Calculated properties

At the rev-vdW-DF2 level, Rh(211) with adsorbed BCl2 (remark: some starts fell apart, so it may be short-lived) shows a net charge of the adsorbed species by Bader analysis of -0.16 e, a ΔΦ upon adsorption (1 adsorbate per 1.07 nm²) of -0.06 eV and a largest harmonic frequency of the adsorbed species of 614 cm-1.
At the r2SCAN-D4//ωB97X-D3(BJ) level, the gas-phase dissociative electron attachment e⁻ + VO(OiPr)2 → V(OiPr)2 + O⁻ (remark: not checked against measurements) shows a thermodynamic threshold energy at 0 K of 4.99 eV.